Calculated properties

r2SCAN run on Ba2Mg4ZnGa3 (P-4m2, #115) finished: L* value = 74, colour parameter a* = 4, CIE b* = -4, chroma C* = 6